Ti2Ir3Ga (P4/mmm) was studied in rVV10, where its E$_f$ equals -0.69 eV per atom. Nb$_3$Mo (Immm) was studied in OFR2, where its DOS within ~0.2 eV of E$_F$ equals 0.984 states/eV per atom and its ⟨v$_F$⟩ equals 4.714 10⁵ m/s. Within DD-RSH-CAM, MgLa$_2$SiO$_6$ (C2/m) is found to have a theoretical bandgap energy of 6.34 eV. Within r2SCAN, ScGaAl$_2$N$_4$ (Cmmm) (at 8 gigapascals) is found to have a longest Ga–X distance (X = first-shell neighbor) of 2.058 Å and a change in cell volume of -2.979 %. Within OFR2, delta-TiCu (P4/mmm) (remark: doubtful: the cells may be in different spin or electronic states, so their differences needn't come from the stated change) is found to have a DOS within ~0.4 eV of E$_F$ of 1.169 states/eV per atom. Within PET-MAD-S 1.6 (machine-learned potential), SrInF$_5$ (P-1) is found to have a G$_{VRH}$ of 27.53 GPa, an E$_{VRH}$ of 69.99 GPa, a ν$_{VRH}$ of 0.271, a longitudinal sound velocity v$_l$ (polycrystalline) of 4.415 km/s, a transverse sound velocity v$_t$ of the polycrystalline aggregate of 2.474 km/s and a Debye temperature derived from elastic moduli of 327.5 K. Within SCAN+rVV10, Hf3S3Se2Te (R3) is found to have a mean atomic volume of 24.7 A^3/atom. TaPdCu (P-6m2) (same cell size and shape as TaNiCu) was studied in PBEsol, where its DOS within ~0.2 eV of E$_F$ equals 0.556 states/eV per atom, its ⟨v$_F$⟩ equals 5.451 10⁵ m/s, its Drude ħω_p (rms average over x, y and z) equals 6.560 eV, its free-carrier plasma energy in the ab plane equals 5.968 eV, its Drude plasma frequency for light polarized along c equals 7.607 eV and its directionally averaged resistivity–mean free path product equals 7.443 10⁻¹⁶ Ω m². LiRuP$_2$O$_6$ (R3) was studied in PBEsol+DMFT, where its maximum dynamically screened moment of a d shell in the paramagnetic state equals 0.956 μB and its highest instantaneous on-site magnetic moment of the d electrons equals 1.375 μB. Within DD-r2SCANH, ZnBeSe$_2$ (I-42d) (shear strain of +1.5% between the [110] and [001] directions) is found to have a theoretical bandgap energy of 4.03 eV. Within HSE06, Fe7Al2 (P-3m1) (at 6 GPa) (remark: doubtful: the cell isn't fully relaxed) is found to have a DOS within ~0.2 eV of E$_F$ of 0.312 states/eV per atom, a spin polarisation of the electronic states near the Fermi level of -14.21 % and a maximum local spin moment of 2.950 μB. Within r2SCAN+SOC, LiThNSe (R-3m) is found to have a mean atomic volume of 19.1 A^3/atom. Within RS-DDH, zinc metasilicate (Ibam) is found to have a theoretical E$_g$^dir of 7.599 eV. Within rMS-RPBEl, Hf$_2$WAl$_3$ (R-3m) is found to have an E$_f$ of -0.34 eV per atom. eta-AuSn$_4$ (Ccce) was studied in HSE12s, where its DOS within ~0.2 eV of E$_F$ equals 0.393 states/eV per atom. Pb$_5$S$_2$Se$_3$ (I4/mmm) ((001) in-plane biaxial strain of +3%, no out-of-plane cell relaxation) was studied in AM05, where its E(ε) − E(0) equals 20.46 meV per atom and its average in-plane stress (σ$_{xx}$ + σ$_{yy}$)/2 (tensile > 0) equals 3.656 GPa.